Computed values

We ran GGA-PBEsol on the band of the rock of CH3 bonded to Si (the higher in wavenumber of 2 such; 3 modes per cell) at the reacting site after the step O-H* + SiMe3(NMe2) → O-SiMe3* + HNMe2 on hydroxylated (-111) surface of monoclinic HfO₂ with 2.3 terminal OH/nm² and 2.3 bridging OH/nm² (1.3 nm² cell) (remark: not checked against measurements; the product may have lower forms; rough, from few k-points) and found that its infrared intensity (per cell, summed over both in-plane directions) is 340 km/mol.

When the band of the antisymmetric deformation of CH3 bonded to C (mixed with the bend of CH bonded to two C and Ru; 3 modes per cell) at the reacting site after the step N-H* + Ru(EtCp)(dmpd) → N-Ru(EtCp)* + Hdmpd (dmpd = 2,4-dimethylpentadienyl) on β-Si₃N₄(0001) with surface densities of 6.0 nm⁻² for NH₂ and 6.0 nm⁻² for NH (1.5 nm² cell) is calculated with rev-vdW-DF2 (remark: not checked against measurements; the product may have lower forms), the infrared intensity (per cell, field normal to the surface) is 7.2 km/mol.

When the band of the in-plane vibration of H bonded to three Ru (mixed with the up-and-down vibration of H bonded to three Ru; the highest in wavenumber of 3 such; one mode per cell) at the reacting site after the step SiH2Cl* → SiH2* + Cl* (earlier: SiH2Cl2 dissociates at its bond to Cl) on bare Ru(0001) surface (1.0 nm² cell) is calculated with r2SCAN+rVV10 (remark: not checked against measurements; two H had left the Si atom beforehand, which the equation doesn't show; the product may have lower forms), the infrared intensity (per cell, field normal to the surface) is 0.2 km/mol.

When the band of the S-H stretch of weakly hydrogen-bonded SH bonded to Zn (one mode per cell) on zinc-blende ZnS(110), with one H2S for each top Zn, a third of them split into SH and H (1.2 nm² cell) is calculated with GGA-PBEsol (remark: not checked against measurements; rough, from few k-points), the infrared intensity (per cell, summed over both in-plane directions) is 640 km/mol.

We ran GGA-PBEsol on the band of the Al-O stretch of OH bonded to two Al (mixed with the antisymmetric Si-C stretch of CH3 bonded to Si; 2 modes per cell) at the reacting site before the step O-H* + O-SiMe2(NMe2)* → (O)2SiMe2* + HNMe2 (earlier: SiMe2(NMe2)2 binds at O-H and loses NMe2 as HNMe2) on hydroxylated α-Al₂O₃(0001) surface with 15.3 bridging OH groups per nm² (1.4 nm² cell) (remark: not checked against measurements; rough, from few k-points) and found that its infrared intensity (per cell, summed over both in-plane directions) is 78 km/mol.

When the band of the O-H stretch of weakly hydrogen-bonded OH bonded to Si (one mode per cell) at the reacting site before the step O-SiMe3* + GaMe3 → O-GaMe2* + SiMe4 (earlier: SiMe3(NMe2) binds at O-H and loses NMe2 as HNMe2) on α-cristobalite SiO₂(101) with a single-silanol density of 4.9 nm⁻² (1.6 nm² cell) is calculated with GGA-PBEsol (remark: not checked against measurements; rough, from few k-points), the infrared intensity (per cell, summed over both in-plane directions) is 420 km/mol.

When the band of the Hf-O stretch of O bonded to Hf and two W (mixed with the W-O stretch of O bonded to Hf and two W; one mode per cell) at the reacting site after the step HfCl4 → HfCl3* + Cl* on W(110) with O occupying threefold hollows at half-monolayer coverage, (2×1) (1.1 nm² cell) is calculated with GGA-PBEsol (remark: not checked against measurements; the product may have lower forms), the infrared intensity (per cell, field normal to the surface) is 30 km/mol.

When the band of the antisymmetric Ge-H stretch of GeH3 bonded to Ge (one mode per cell) at the reacting site after the step Ge2H6(g) → GeH3* + GeH3* (at two bonded surface atoms (bare Si and bare Ge)) on otherwise H-passivated (110) surface of Si (1.3 nm² cell) is calculated with GGA-PBEsol (remark: not checked against measurements; the product may have lower forms; rough, from few k-points), the infrared intensity (per cell, summed over both in-plane directions) is 180 km/mol.

When the band of the O-H stretch of OH bonded to Ga (one mode per cell) at the reacting site before the step O-H* + O-SiH2(NEt2)* → (O)2SiH2* + HNEt2 (earlier: SiH2(NEt2)2 binds at O-H and loses NEt2 as HNEt2) on a-InGaZnO₄ (6.9 OH/nm²) (1.2 nm² cell) is calculated with GGA-PBEsol (remark: not checked against measurements; one small patch, and a learned potential made the glass; rough, from few k-points), the infrared intensity (per cell, summed over both in-plane directions) is 59 km/mol.

When the band of the Si-H stretch of SiH bonded to four Mo (one mode per cell) at the reacting site before the step SiH2* → SiH* + H* (earlier: SiH4 dissociates at its bond to H, then the fragment gives H to the face) on bare Mo(110) (1.1 nm² cell) is calculated with rev-vdW-DF2 (remark: not checked against measurements), the infrared intensity (per cell, field normal to the surface) is 34 km/mol.

We ran GGA-PBEsol on the band of the Ga-Cl stretch of Cl bonded to Ga (one mode per cell) at the reacting site after the step HfCl4 → HfCl3* + Cl* on clean GaN(10-10) slab (1.0 nm² cell) (remark: not checked against measurements; the product may have lower forms; less sure, as it couples to atoms that were held) and found that its infrared intensity (per cell, field normal to the surface) is 1.8 km/mol.

We ran rev-vdW-DF2 on the band of the skeletal bend at Mo bonded to Cl and three O (mixed with the skeletal bend at Y bonded to six O; Y-O stretch of O bonded to Mo and Y; 2 modes per cell) at the reacting site after the step O-H* + MoO2Cl2 → O-MoO2Cl* + HCl on hydroxylated bixbyite-type Y₂O₃(111) (3.1 bridging OH nm⁻²) (1.9 nm² cell) (remark: not checked against measurements; the product may have lower forms) and found that its infrared intensity (per cell, field normal to the surface) is 1.2 km/mol.

When the band of the Al-O stretch of OH bonded to Al (mixed with the bend of OH bonded to Al; 3 modes per cell) at the reacting site before the step O-H* + Hf(NMe2)4 → O-Hf(NMe2)3* + HNMe2 on (10-10) surface of AlN with one OH group bonded to each outermost aluminum and one hydrogen atom to each outermost nitrogen (0.9 nm² cell) is calculated with rev-vdW-DF2 (remark: not checked against measurements), the infrared intensity (per cell, field normal to the surface) is 160 km/mol.

When the band of the antisymmetric Mo-F stretch of F bonded to Co and Mo (one mode per cell) at the reacting site after the step MoF6 → MoF5* + F* on bare Co(0001) (0.8 nm² cell) is calculated with r2SCAN+rVV10 (remark: not checked against measurements; the product may have lower forms), the infrared intensity (per cell, field normal to the surface) is 0.1 km/mol.

When the band of the skeletal bend at CH bonded to two C (mixed with the bend of CH bonded to two C; the higher in wavenumber of 2 such; one mode per cell) at the reacting site after the step RuCp2 → Ru(C5H5)* + C5H5* on bare Al(111) surface (1.1 nm² cell) is calculated with rev-vdW-DF2 (remark: not checked against measurements; the product may have lower forms), the infrared intensity (per cell, field normal to the surface) is 2.0 km/mol.

When the band of the bend of SiH bonded to two Ge and Si (2 modes per cell) at the reacting site after the step SiH3CH3(g) → SiH2CH3* + H* (at the two atoms of one dimer (bare Si and bare Si)) on 2×1 reconstruction of clean Si₀.₂₅Ge₀.₇₅(001) (2.5 nm² cell) is calculated with GGA-PBEsol (remark: not checked against measurements; the product may have lower forms; rough, from few k-points), the infrared intensity (per cell, summed over both in-plane directions) is 560 km/mol.

We ran r2SCAN+rVV10 on the band of the bend of IrH bonded to 9 Ir (the lower in wavenumber of 2 such; 3 modes per cell) at the reacting site after the step H2 → H* + H* (H2 dissociates at a bond to H) on bare Ir(111) surface (1.0 nm² cell) (remark: not checked against measurements; the product may have lower forms) and found that its infrared intensity (per cell, field normal to the surface) is 0.0 km/mol.

We ran r2SCAN+rVV10 on the band of the Ge-H stretch of GeH bonded to four Ge (one mode per cell) at the reacting site after the step GeH3* → GeH* + H2(g) (at two bonded surface atoms (Ge-GeH3 and Ge-H)) on otherwise H-passivated (110) surface of Ge (1.4 nm² cell) (remark: not checked against measurements; the product may have lower forms) and found that its infrared intensity (per cell, field normal to the surface) is 5.9 km/mol.